First-principles data

According to r²SCAN+rVV10, a C atom (bonded to H, 2 C and Sc; C-C 1.41 Å, C-Sc 2.49 Å; one of 10 alike) of intact adsorbed ScCp3 on α-cristobalite SiO$_2$(101) surface with 4.9 single silanol groups per nm² (coverage 0.61 per nm²) (remark: partly dissociated, with a bond stretched by over 18%) has a bond length C-H of 1.08 Å and a height above the adsorbate-free surface's top heavy atom of 3.5 Å.